Calculated properties

According to a learned potential, the Ni-Ga compound NiGa2 (Im-3m) has an energy above this phase of the lowest-lying other polymorph found by crystal structure prediction (both optimised with a machine-learned force field) of -56 meV/atom.

At the a learned potential level, LiMn2Si2Te6 (R-3) shows an energy above this phase of the lowest-lying other polymorph found by crystal structure prediction (both optimised with a machine-learned force field) of 29 meV/atom.